Calculated properties

At the r2SCAN with a full core hole level, an O atom (neighbours Ga at 1.83 Å (which has 5 O), In at 2.09 Å (6 O), In at 2.24 Å (6 O)) in amorphous In-Ga oxide (In:Ga = 1:1) (defect-free, quenched sample 4, 1 eV broadening, energy scale calibrated to ZnO's measured peak) (remark: not checked against measurements; a learned potential made the glass) shows a peak absorption cross section at the oxygen K edge (1st peak out of 3) of 0.93 Mb, an oxygen K-edge photoabsorption cross section at peak 2 of 3 of 0.91 Mb and an O K-edge XANES peak cross-section (peak 3 of 3) of 0.39 Mb. According to LAK with a full core hole on r2SCAN geometries, an O atom (neighbours In at 2.08 Å (which has 5 O), In at 2.16 Å (6 O), In at 2.19 Å (5 O), In at 2.33 Å (6 O); 2.54 Å from the defect) at an O vacancy (charge 0; the missing O was bonded to 3 In and 1 Zn; nearest metals Zn at 1.6 Å, In at 2.0 Å, In at 2.2 Å, In at 2.4 Å and In at 3.6 Å) in amorphous oxide with a metal composition of In:Ga:Zn = 5:1:3 (convolved with a 1 eV broadening function, energies calibrated on the observed peak of ZnO) (remark: not checked against measurements; a learned potential made the glass; it may ionize in a larger cell) has a peak absorption cross section at the oxygen K edge (1st peak out of 3) of 0.88 Mb, an oxygen K-edge photoabsorption cross section at peak 2 of 3 of 0.68 Mb and an O K-edge XANES peak cross-section (peak 3 of 3) of 0.59 Mb. At the r2SCAN with a full core hole level, an O atom (neighbours Ga at 1.84 Å (which has 4 O), Zn at 2.01 Å (4 O), In at 2.10 Å (5 O); 2.46 Å from the defect) at an O vacancy (charge +2; the missing O was bonded to 2 In and 1 Zn; nearest metals In at 2.2 Å, Zn at 2.4 Å, In at 2.4 Å, In at 3.1 Å and Zn at 3.2 Å) in amorphous oxide with a metal composition of In:Ga:Zn = 2:1:1 (convolved with a 1 eV broadening function, energies calibrated on the observed peak of ZnO) (remark: not checked against measurements; a learned potential made the glass) shows a peak absorption cross section at the oxygen K edge (1st peak out of 3) of 1.08 Mb, an oxygen K-edge photoabsorption cross section at peak 2 of 3 of 0.51 Mb and an O K-edge XANES peak cross-section (peak 3 of 3) of 0.41 Mb. At the r2SCAN with half a core hole level, an O atom (of a hydroxyl; neighbours Zn at 2.01 Å (which has 4 O), Zn at 2.08 Å (5 O), In at 2.36 Å (6 O); H at 0.970 Å; 0.97 Å from the defect) at interstitial H (charge +1; as a hydroxyl; nearest metals Zn at 2.4 Å, Zn at 2.6 Å, Zn at 2.9 Å, In at 2.9 Å and In at 3.4 Å) in amorphous In-Ga-Zn oxide (In:Ga:Zn = 1:1:2) (1 eV broadening, energy scale calibrated to ZnO's measured peak) (remark: not checked against measurements; a learned potential made the glass) shows a peak absorption cross section at the oxygen K edge (1st peak out of 4) of 0.99 Mb, an oxygen K-edge photoabsorption cross section at peak 2 of 4 of 1.12 Mb, an O K-edge XANES peak cross-section (peak 3 of 4) of 0.67 Mb and a maximum cross-section of the 4th of 4 peaks in the O K-edge absorption spectrum of 0.55 Mb. At the r2SCAN with half a core hole level, an O atom (neighbours In at 2.16 Å (which has 5 O), Zn at 2.18 Å (4 O), In at 2.24 Å (5 O), In at 2.26 Å (6 O)) in amorphous InGaZnO4 with a low mass density of 4.75 g cm⁻³ (defect-free, quenched sample 1, rearranged to a lower-energy structure, broadened by 1 eV, energy axis aligned to the experimental ZnO peak) (remark: not checked against measurements; a learned potential made the glass) shows a peak absorption cross section at the oxygen K edge (1st peak out of 3) of 0.98 Mb, an oxygen K-edge photoabsorption cross section at peak 2 of 3 of 1.18 Mb and an O K-edge XANES peak cross-section (peak 3 of 3) of 0.45 Mb. At the r2SCAN with half a core hole level, an O atom (neighbours Ga at 1.90 Å (which has 4 O), Ga at 1.93 Å (5 O), Ga at 1.93 Å (4 O)) in amorphous Ga2O3 (defect-free, quenched sample 2, 1 eV broadening, energy scale calibrated to ZnO's measured peak) (remark: not checked against measurements; a learned potential made the glass) shows a peak absorption cross section at the oxygen K edge (1st peak out of 4) of 1.15 Mb, an oxygen K-edge photoabsorption cross section at peak 2 of 4 of 1.25 Mb, an O K-edge XANES peak cross-section (peak 3 of 4) of 1.02 Mb and a maximum cross-section of the 4th of 4 peaks in the O K-edge absorption spectrum of 0.42 Mb. According to r2SCAN with a full core hole, an O atom (of a hydroxyl; neighbours In at 2.10 Å (which has 4 O), In at 2.13 Å (5 O); H at 0.983 Å; 0.98 Å from the defect) at interstitial H (charge +1; as a hydroxyl; nearest metals In at 2.7 Å, In at 2.8 Å, In at 3.1 Å, In at 3.2 Å and In at 3.2 Å) in amorphous In2O3 (convolved with a 1 eV broadening function, energies calibrated on the observed peak of ZnO) (remark: not checked against measurements; a learned potential made the glass; includes a lasting rearrangement of the glass) has a peak absorption cross section at the oxygen K edge (1st peak out of 3) of 0.69 Mb, an oxygen K-edge photoabsorption cross section at peak 2 of 3 of 1.49 Mb and an O K-edge XANES peak cross-section (peak 3 of 3) of 0.55 Mb. At the LAK with a full core hole on r2SCAN geometries level, an O atom (of a hydroxyl; neighbours Zn at 1.94 Å (which has 5 O), In at 2.11 Å (5 O); H at 1.017 Å; 1.02 Å from the defect) at interstitial H (charge +1; as a hydroxyl; nearest metals Zn at 2.3 Å, In at 2.4 Å, Ga at 2.5 Å, Zn at 2.7 Å and In at 3.0 Å) in amorphous oxide with a metal composition of In:Ga:Zn = 4:2:3 (convolved with a 1 eV broadening function, energies calibrated on the observed peak of ZnO) (remark: not checked against measurements; a learned potential made the glass; includes a lasting rearrangement of the glass) shows a peak absorption cross section at the oxygen K edge (1st peak out of 4) of 0.96 Mb, an oxygen K-edge photoabsorption cross section at peak 2 of 4 of 0.75 Mb, an O K-edge XANES peak cross-section (peak 3 of 4) of 1.15 Mb and a maximum cross-section of the 4th of 4 peaks in the O K-edge absorption spectrum of 0.41 Mb. According to r2SCAN with half a core hole, the mean spectrum of 8 random O atoms in amorphous oxide with a metal composition of In:Ga:Zn = 5:1:6 (quenched structure 2, no defects, broadening of 1 eV, energy axis shifted so the ZnO peak matches experiment) (remark: not checked against measurements; a learned potential made the glass) has a peak absorption cross section at the oxygen K edge (1st peak out of 2) of 0.99 Mb and an oxygen K-edge photoabsorption cross section at peak 2 of 2 of 0.85 Mb. At the r2SCAN with a full core hole level, an O atom (of a hydroxyl; neighbours Zn at 2.16 Å (which has 5 O), In at 2.20 Å (6 O), In at 2.26 Å (6 O); H at 0.977 Å; 0.98 Å from the defect) at interstitial H (charge +1; as a hydroxyl; nearest metals Zn at 2.5 Å, Zn at 2.5 Å, In at 2.6 Å, Zn at 2.7 Å and In at 2.7 Å) in amorphous oxide with a metal composition of In:Ga:Zn = 1:1:4 (convolved with a 1 eV broadening function, energies calibrated on the observed peak of ZnO) (remark: not checked against measurements; a learned potential made the glass; includes a lasting rearrangement of the glass) shows a peak absorption cross section at the oxygen K edge (1st peak out of 3) of 1.26 Mb, an oxygen K-edge photoabsorption cross section at peak 2 of 3 of 0.87 Mb and an O K-edge XANES peak cross-section (peak 3 of 3) of 0.39 Mb. According to LAK with a full core hole on r2SCAN geometries, an O atom (neighbours Zn at 1.96 Å (which has 4 O), Zn at 2.06 Å (4 O), In at 2.11 Å (6 O), In at 2.13 Å (5 O)) in amorphous oxide with a metal composition of In:Ga:Zn = 3:1:2 (quenched structure 4, no defects, broadening of 1 eV, energy axis shifted so the ZnO peak matches experiment) (remark: not checked against measurements; a learned potential made the glass) has a peak absorption cross section at the oxygen K edge (1st peak out of 3) of 1.21 Mb, an oxygen K-edge photoabsorption cross section at peak 2 of 3 of 0.63 Mb and an O K-edge XANES peak cross-section (peak 3 of 3) of 0.47 Mb. According to LAK with a full core hole on r2SCAN geometries, an O atom (neighbours Ga at 1.86 Å (which has 4 O), In at 2.09 Å (6 O), In at 2.15 Å (6 O); 3.41 Å from the defect) at an O vacancy (charge +2; the missing O was bonded to 3 In and 1 Ga; nearest metals In at 2.4 Å, In at 2.4 Å, In at 2.7 Å, Ga at 3.0 Å and Ga at 3.5 Å) in amorphous In-Ga oxide (In:Ga = 3:1) (1 eV broadening, energy scale calibrated to ZnO's measured peak) (remark: not checked against measurements; a learned potential made the glass; includes a lasting rearrangement of the glass) has a peak absorption cross section at the oxygen K edge (1st peak out of 2) of 1.01 Mb and an oxygen K-edge photoabsorption cross section at peak 2 of 2 of 0.84 Mb. According to r2SCAN with a full core hole, an O atom (neighbours Zn at 1.91 Å (which has 4 O), Zn at 2.06 Å (5 O), Zn at 2.08 Å (4 O), In at 2.15 Å (5 O)) in amorphous In-Zn-O with In:Zn = 1:3 (quenched structure 1, no defects, broadening of 1 eV, energy axis shifted so the ZnO peak matches experiment) (remark: not checked against measurements; a learned potential made the glass) has a peak absorption cross section at the oxygen K edge (1st peak out of 3) of 0.86 Mb, an oxygen K-edge photoabsorption cross section at peak 2 of 3 of 0.81 Mb and an O K-edge XANES peak cross-section (peak 3 of 3) of 0.69 Mb. At the r2SCAN with half a core hole level, an O atom (neighbours Ga at 1.81 Å (which has 4 O), In at 2.18 Å (6 O), In at 2.20 Å (5 O); 2.52 Å from the defect) at an O vacancy (charge +2; the missing O was bonded to 3 In and 1 Ga; nearest metals In at 2.2 Å, Ga at 2.2 Å, In at 2.4 Å, In at 2.7 Å and Zn at 3.0 Å) in amorphous In-Ga-Zn oxide (In:Ga:Zn = 4:1:1) (1 eV broadening, energy scale calibrated to ZnO's measured peak) (remark: not checked against measurements; a learned potential made the glass; includes a lasting rearrangement of the glass) shows a peak absorption cross section at the oxygen K edge (1st peak out of 3) of 0.95 Mb, an oxygen K-edge photoabsorption cross section at peak 2 of 3 of 1.11 Mb and an O K-edge XANES peak cross-section (peak 3 of 3) of 0.40 Mb. At the r2SCAN with a full core hole level, an O atom (neighbours Ga at 1.89 Å (which has 5 O), Zn at 1.99 Å (4 O), In at 2.13 Å (6 O), In at 2.48 Å (6 O)) in amorphous oxide with a metal composition of In:Ga:Zn = 1:3:6 (quenched structure 4, no defects, broadening of 1 eV, energy axis shifted so the ZnO peak matches experiment) (remark: not checked against measurements; a learned potential made the glass) shows a peak absorption cross section at the oxygen K edge (1st peak out of 3) of 0.91 Mb, an oxygen K-edge photoabsorption cross section at peak 2 of 3 of 0.88 Mb and an O K-edge XANES peak cross-section (peak 3 of 3) of 0.80 Mb. According to r2SCAN with a full core hole, an O atom (neighbours In at 2.08 Å (which has 5 O), Ga at 2.11 Å (5 O), In at 2.18 Å (5 O), In at 2.25 Å (6 O)) in amorphous In-Ga-Zn oxide (In:Ga:Zn = 2:1:2) (defect-free, quenched sample 3, 1 eV broadening, energy scale calibrated to ZnO's measured peak) (remark: not checked against measurements; a learned potential made the glass) has a peak absorption cross section at the oxygen K edge (1st peak out of 2) of 0.88 Mb and an oxygen K-edge photoabsorption cross section at peak 2 of 2 of 0.95 Mb. According to r2SCAN with half a core hole, an O atom (of a hydroxyl; neighbours Ga at 2.04 Å (which has 5 O), In at 2.28 Å (5 O), In at 2.34 Å (6 O); H at 0.979 Å; 0.98 Å from the defect) at interstitial H (charge +1; as a hydroxyl; nearest metals Ga at 2.5 Å, Zn at 2.6 Å, In at 2.7 Å, In at 2.9 Å and In at 3.1 Å) in amorphous oxide with a metal composition of In:Ga:Zn = 3:1:1 (convolved with a 1 eV broadening function, energies calibrated on the observed peak of ZnO) (remark: not checked against measurements; a learned potential made the glass) has a peak absorption cross section at the oxygen K edge (1st peak out of 2) of 1.03 Mb and an oxygen K-edge photoabsorption cross section at peak 2 of 2 of 1.22 Mb.